First-principles data

Task: estimate the PET-MAD-S 1.6 (machine-learned potential) result for trigonal RbLiGeF6 [P312, #149].
Answer: enthalpy of formation -2.99 eV atom⁻¹

Task: estimate the r2SCAN+SOC result for orthorhombic AlB3N2As2 [Cmm2, #35].
Answer: enthalpy of formation 0.00 eV atom⁻¹

Q: What does r²SCAN give for cubic Zr2MoRu [Fm-3m, #225]?
A: The enthalpy of formation is -0.29 eV atom⁻¹.

Q: What does r2SCAN-L give for InPSSe3 [P1]?
A: The enthalpy of formation is -0.36 eV atom⁻¹.

Task: estimate the SevenNet-l3i5 (machine-learned potential) result for orthorhombic Ta2TiCN2 [Ama2, #40].
Answer: enthalpy of formation -0.94 eV atom⁻¹

Q: What does optB88-vdW give for BaSrMgB2S6 [Cm] (remark: doubtful: it includes the strain energy of another functional's geometry)?
A: The enthalpy of formation is -1.46 eV atom⁻¹.

Task: estimate the LDA result for orthorhombic TiW [Pmm2, #25].
Answer: enthalpy of formation 0.03 eV atom⁻¹

Task: estimate the r²SCAN result for rhombohedral CrMo3Ru2 [R-3m, #166].
Answer: enthalpy of formation 0.34 eV atom⁻¹

Q: What does LDA give for hexagonal AlTe [P6_3/mmc, #194]?
A: The enthalpy of formation is -0.22 eV atom⁻¹.

Q: What does optB88-vdW give for trigonal Nb3VSi2C2 [P3m1, #156] (remark: doubtful: it includes the strain energy of another functional's geometry)?
A: The enthalpy of formation is -0.53 eV atom⁻¹.

Q: What does PET-OMat-S (machine-learned potential) give for tetragonal HfTa3Cr8 [P-4m2, #115]?
A: The enthalpy of formation is -0.13 eV atom⁻¹.

Q: What does GGA-PBEsol give for trigonal MgZn2Te3 [P3m1, #156]?
A: The enthalpy of formation is -0.52 eV atom⁻¹.

Task: estimate the HSE06 result for In2Al4Sb3As3 [P3m1].
Answer: enthalpy of formation -0.32 eV atom⁻¹

Q: What does optB88-vdW give for tetragonal LiBa2CuO4 [P4/mmm, #123]?
A: The enthalpy of formation is -2.20 eV atom⁻¹.

Q: What does r2SCAN+D3(BJ) give for Mg2GeSi [Amm2] (remark: doubtful: it includes the strain energy of another functional's geometry)?
A: The enthalpy of formation is -0.06 eV atom⁻¹.

Q: What does PET-OMat-S (machine-learned potential) give for tetragonal Ru3InSiGe [I4/mmm, #139]?
A: The enthalpy of formation is -0.26 eV atom⁻¹.